DFT results

| crystal | case | theory | remark | adsorption energy before reaction (negative if bound) [eV] |
|---|---|---|---|---|
| α-cristobalite SiO₂(101) with 4.9 Q3 silanols (single Si-OH) per nm² | reaction O-Ni(iPr-amd)* + H2 → O-NiH* + HiPr-amd (co-reactant's ligand exchange; following O-H* + Ni(iPr-amd)2 → O-Ni(iPr-amd)* + HiPr-amd; the grafted Ni is bonded to one O and one OH of the surface; iPr-amd = N,N'-diisopropylacetamidinato), 1.63 nm² surface cell | ωB97M-V//r2SCAN+rVV10 | not checked against measurements; the reference surface isn't in its lowest form; the reference surface relaxed to a lower form; the surface has already gained unpaired spins | -0.34 |